Calculations on the reaction O-H* + HfCp(OMe)3 → O-Hf(C5H5)(OMe)2* + MeOH (HfCp(OMe)3 = (cyclopentadienyl)trimethoxohafnium) on amorphous HfO2 with 6.7 OH/nm² (1.19 nm² surface unit cell) with r2SCAN+rVV10 (remark: one patch of a glass that a learned potential made) yield a H-O distance at the transition state (a bond that the reaction forms) of 1.14 Å, a Hf-O distance at the transition state (a bond that the reaction forms) of 2.13 Å, a O-H distance at the transition state (a bond that the reaction breaks) of 1.33 Å, a Hf-O distance at the transition state (a bond that the reaction breaks) of 2.19 Å, a lower bound on the transition state's imaginary frequency of 220 cm-1 and a zero-point correction to the transition-state energy (relative to the separated reactants) of 0.05 eV. With GGA-PBEsol, we obtain for the band of the Si-O stretch of O bonded to two Si (mixed with the O-Si stretch of SiH3 bonded to O; umbrella of SiH3 bonded to O; one mode per cell) at the reacting site before the step O-H* + O-SiH3* → (O)2SiH2* + H2 (earlier: SiH3(NiPr2) binds at O-H and loses NiPr2 as HNiPr2) on amorphous SiO2 with 4.1 OH per nm² (1.5 nm² cell) (remark: not checked against measurements; one small patch, and a learned potential made the glass; rough, from few k-points) an infrared intensity (per cell, summed over both in-plane directions) of 280 km/mol. Calculations on wurtzite-type GaN with gadolinium substituted on 33.3% of the cation sites (σ = 0, single SQS configuration, Ga32Gd16N48) with HSE06 on r2SCAN+rVV10 geometries (remark: this method missed its lab check; 4f levels left out) yield a calculated band gap (counting any defect levels) of 2.90 eV. With optB88-vdW//rev-vdW-DF2, we obtain for adsorbed cyclo[C(CH(CH3)2)CH2CH2C(CH3)CHCH] on the Ru(10-11) surface (remark: the same calculation in rev-vdW-DF2 missed its lab check on binding energies; some starts fell apart, so it may be short-lived) a harmonic free energy of adsorption at 10 Pa (200 °C) of -1.42 eV, a harmonic free energy of adsorption at 10 Pa (300 °C) of -1.12 eV and a harmonic free energy of adsorption at 10 Pa (400 °C) of -0.81 eV. Calculations on an O vacancy (charge +2; 4.5 Å into the amorphous Al2O3 from the interface; nearest its centre are O at 1.6 Å, Al at 2.1 Å and Al at 2.2 Å) in a stack of Al2O3/cation-terminated In0.5Ga0.5As(001) with PBEsol on HSE06 geometries (remark: atoms' shifts narrowly missed their lab check; one small model of the interface; the alloy is an ordered stand-in) yield an initial-state O 1s binding-energy shift caused by the defect (one atom 1.6 Å from the defect's centre) of 0.65 eV, an initial-state Al 2p binding-energy shift caused by the defect (one atom 2.1 Å from the defect's centre) of 0.42 eV, an initial-state Al 2p binding-energy shift caused by the defect (one atom 2.2 Å from the defect's centre) of 1.09 eV, an initial-state O 1s binding-energy shift caused by the defect (one atom 2.5 Å from the defect's centre) of 1.47 eV, an initial-state O 1s binding-energy shift caused by the defect (one atom 2.6 Å from the defect's centre, the lower in value of 2 sorts there) of 0.88 eV and an initial-state O 1s binding-energy shift caused by the defect (one atom 2.6 Å from the defect's centre, the higher in value of 2 sorts there) of 1.17 eV. Calculations on CH3Cl on Mo(321) with rev-vdW-DF2 yield a shortest bond from adsorbate Cl to surface Mo of 2.55 Å, a longest C-H bond length within the adsorbate of 1.10 Å and a C-Cl bond length within the adsorbate of 1.87 Å. Calculations on a Zn atom (neighbours O at 1.92, 1.93, 1.97 and 2.13 Å; nearest metal Zn at 3.09 Å; 2.26 Å from the defect) at interstitial H (charge 0; as H on metal; nearest metals Zn at 1.8 Å, Zn at 2.3 Å, Zn at 2.3 Å, Ga at 2.3 Å and Ga at 2.5 Å) in amorphous InGaZnO_x (In/Ga/Zn molar ratio 4/1/1) with LAK on r2SCAN geometries (remark: a learned potential made the glass; the structure isn't a minimum in HSE06; this form is never the stable one in HSE06) yield a net s spin on the atom (in its PAW sphere) of -0.003 electrons, a net p spin on the atom (in its PAW sphere) of -0.004 electrons and a net d spin on the atom (in its PAW sphere) of 0.005 electrons. With r²SCAN, we obtain for a freestanding (110) thin film (t = 0.57 nm) of CuAl2 (I4/mcm, tetragonal) (atomic layers: 5, termination: Al on both faces, as-cut spacing to next Al layer: 1.35 Å, adsorbate: ordered N on top face, coverage: 4.9 atoms/nm²) (remark: not checked against measurements) an adsorption energy per N atom (against ½ N2, negative if bound, without zero-point energy) of -0.96 eV. Calculations on an O atom (bonded to 2 In, 1 Ga and 1 Zn; 3.86 Å from the defect) at an O vacancy holding two H (charge +2; as one H on metal and a hydroxyl; the missing O was bonded to 2 In, 1 Ga and 1 Zn; nearest metals In at 2.0 Å, Zn at 2.1 Å, Ga at 2.3 Å, In at 2.8 Å and Zn at 3.2 Å) in amorphous InGaZnO4 with r²SCAN (remark: such values missed their lab check; a learned potential made the glass) yield a quadrupole coupling C_Q of ¹⁷O of -2.47 MHz and a field-gradient asymmetry η of 0.50. With r2SCAN+rVV10, we obtain for a wurtzite Al0.67Sc0.33N(0001) thin-film capacitor with its top and bottom Ir(110) electrodes shorted together (8-cation-layer monodomain film, minority cations ordered in zigzag chains, sharp interfaces, fcc Ir electrodes strained to the film lattice, layer index increasing in the direction of the polarization) (remark: not checked against measurements) a mean cation Bader charge in cation plane 1 of 2.21 e, a mean cation Bader charge in cation plane 2 of 2.23 e, a mean cation Bader charge in cation plane 3 of 2.22 e, a mean cation Bader charge in cation plane 4 of 2.22 e, a mean cation Bader charge in cation plane 5 of 2.22 e and a mean cation Bader charge in cation plane 6 of 2.22 e. With transition-state theory on r2SCAN+rVV10 (no better than guessing on published processes), we obtain for the initial uptake of Mo(CO)6 after the inhibitor acetylacetone (enol) (100 Pa; a full layer wherever it stays) on bare Mo(110) versus amorphous Si3N4 with 4.3 NH2 and 4.3 NH per nm² (P_prec = 10 Pa) (remark: this method missed its lab check on sticking probabilities; first steps on ideal surfaces, not a film's selectivity; one patch of a glass that a learned potential made; the limits are for a further step that takes 1 s or no time; the slab has a lower form; this approach missed its lab check on selectivity; uptake on Mo(110) is rough) a lower limit of log10 of the uptake rate on Mo(110) over that on Si3N4 (150 °C) of -14.0, a lower limit of log10 of the uptake rate on Mo(110) over that on Si3N4 (250 °C) of -14.2, a lower limit of log10 of the uptake rate on Mo(110) over that on Si3N4 (350 °C) of -12.6, a upper limit of log10 of the uptake rate on Mo(110) over that on Si3N4 (150 °C) of -5.9, a upper limit of log10 of the uptake rate on Mo(110) over that on Si3N4 (250 °C) of -5.4 and a upper limit of log10 of the uptake rate on Mo(110) over that on Si3N4 (350 °C) of -5.1. With r2SCAN+rVV10, we obtain for Mg/Zr co-substituted AlN in the layered hexagonal phase, kept flat, with cation-site fractions of 16.7% and 16.7%, respectively (σ = 0, single SQS configuration, Al32Mg8Zr8N48) (remark: not checked against measurements) a lattice constant a of 3.415 Å and a lattice constant c of 4.305 Å. With HSE, we obtain for a native Si interstitial in c-Si (charge +1, spin 1/2, about C3v symmetry, nucleus: Si with 4 Si at 2.35 to 2.39 Å, 5.19 Å from the atom with the most spin) (remark: this charge is never the stable one) a net spin on the atom (in its Voronoi cell) of 0.016 electrons, a net s spin on the atom (in its PAW sphere) of 0.001 electrons and a net p spin on the atom (in its PAW sphere) of 0.006 electrons. With HSE06 on r2SCAN geometries, we obtain for an H atom (of a hydroxyl; nearest O at 0.992 and 1.70 Å; its O has Ga at 1.86 Å (which has 4 O), In at 2.19 Å (6 O)) at an O vacancy holding two H (charge +2; as one H on metal and a hydroxyl; the missing O was bonded to 1 In and 2 Ga; nearest metals Ga at 1.7 Å, Ga at 2.2 Å, In at 2.4 Å, In at 3.2 Å and Ga at 3.4 Å) in amorphous indium gallium oxide with an atomic In:Ga ratio of 3:1 (remark: such values missed their lab check, which had only other elements; a learned potential made the glass; includes a lasting rearrangement of the glass) a quadrupole coupling C_Q of ²H of 0.216 MHz and a field-gradient asymmetry η of 0.05. Calculations on the initial uptake of MoOCl4 after the inhibitor acetic acid (100 Pa; a layer with a one-molecule gap in each cell wherever it stays) on bare TiN(100) against amorphous Al2O3 terminated by 7.2 OH per nm² (P_prec = 10 Pa) with transition-state theory on optB88-vdW//r2SCAN+rVV10 (no better than guessing on published processes) (remark: r2SCAN+rVV10 missed its lab check on sticking probabilities; first steps on ideal surfaces, not a film's selectivity; one patch of a glass that a learned potential made; the slab has a lower form; this approach missed its lab check on selectivity; uptake on TiN(100) is rough) yield a log10 of the uptake rate on TiN(100) over that on Al2O3 (250 °C) of 10.9. Calculations on an isolated Cs atom on unsupported graphene with a carbon divacancy with HSE06+rVV10 on r2SCAN+rVV10 geometries (remark: not checked against measurements) yield a barrier to pass through the sheet from where it lands of 8.19 eV.